Simulation summary

compound  space group  system  method  lowest optical phonon at the zone centre (negative if imaginary) [cm⁻¹]
Cu6MgAl  Fm-3m  -  PBEsol  90.16
ordered Cd0.6Hg0.4Se  I-4m2  -2% uniaxial strain along [100]  r2SCAN  15.20
CdZn3SnO6  R3m  -  r2SCAN  43.58
Sr3S2Se  P-3m1  -  PET-OMat-S (machine-learned potential)  79.00
RbCa2Cl5  Immm  -  r2SCAN  43.88
Zr2ZnGe  P4/mmm  -  PBEsol  96.83
La3FeGe  P4mm  -  N12  31.18
TaRh2  Cmmm  -  HSE06  83.05